## Sn2GeSiO8 [Pm], +1.5% biaxial strain in the (001) plane
PBE+D3(BJ) results
harmonic average of the effective mass of holes over crystal directions: 1.696 m_0
strain energy: 3.930 meV atom⁻¹
mean in-plane stress (negative in compression): 3.946 GPa

## orthorhombic Al₄P₂BiSb [Pmm2], +1.2% [010] uniaxial strain
MACE-MPA-0 (machine-learned potential) results
min. optical phonon freq. at Γ (imag. as negative): 56.26 cm⁻¹